Simulation summary

At the r²SCAN level, ordered Mg3In0.75Ga0.25 (P4/mmm) shows a cell parameter a of 4.444 Å and a length of lattice vector c of 17.62 Å. At the BLYP level, AlZrSe (P4/nmm) shows a DOS near E_F (about ±0.4 eV) of 0.770 states/eV per atom. At the r²SCAN level, HfMoN (P4/nmm) shows a V/N of 13.1 Å^3/atom. At the PET-OMat-S (machine-learned potential) level, the (10-11) face of MgNi6Ge6 (P6/mmm) (11.4 Å thick film) shows a surface energy γ of 0.97 J m⁻². At the r²SCAN level, Cs4SnPb3Br12 (I4/m) shows a formation energy of -1.57 eV atom⁻¹. According to GGA-PBEsol, a film, in (10-10) orientation, of ScRuIn (around 11 Å in thickness, indices relative to the ordered structure's axes, outermost In exchanged for Cd) has a mean nearest-neighbor separation of 2.708 Å, a thickness d from the bottommost to the topmost atom of 9.659 Å and a nearest-neighbour separation between a substitutional atom and the host film of 2.779 Å. According to DFT-LDA, SrMgPd2Ga (I-4m2) has a DOS near E_F (about ±0.4 eV) of 0.455 states/eV per atom. According to MACE-MPA-0 (machine-learned potential), a neutral sodium antisite on the silicon site in NaLiSiH6 (P312) (relative to the pure elements, supercell of 72 atoms) has a formation energy E_f of 2.98 eV. At the r²SCAN level, a sulfur dopant on a selenium site (site 3 of 4) in TaMo3Se8 (Pmm2) (1/16 substitution) (remark: doubtful: the cells may differ in a second way, such as a distortion that only some of them made, so their differences needn't come from the stated change) shows a DOS near E_F (about ±0.4 eV) of 0.248 states/eV per atom. According to DFT-LDA, KNaSrCaBr6 (R3) has an electron effective mass of 0.33 m_0. At the HISS+SOC level, a 2D slab of CdHgAsBr (Pmma) (layer count 2) shows a calculated band gap of 2.32 eV. At the MACE-MPA-0 (machine-learned potential) level, the neutral zinc vacancy (next to 8 Ag and 6 Zn) in RhAg3Zn4 (P4/mmm) (relative to the pure elements, supercell of 32 atoms) shows a formation energy E_f of 0.59 eV. According to vdW-DF2, the (010) face of TaRh2 (Cmcm) (11.9 Å thick film) (remark: doubtful: it includes the strain energy of another functional's geometry) has a surface energy γ of 1.96 J m⁻². According to r²SCAN+D3(BJ), the neutral selenium vacancy (site 4 of 5) in Ga6Al2Se5S3 (P3m1) (48 atoms per supercell) has an average outward movement of the atoms coordinating the defect site of -0.354 Å and a largest displacement of a host atom of 0.360 Å. According to GGA-PBEsol, CaIrAu (Imma) has a bulk modulus B of 137 GPa. At the r²SCAN level, the (11-20) face of PdNi3GeSi (P3m1) (7.9 Å thick film) shows a surface energy γ of 1.51 J m⁻².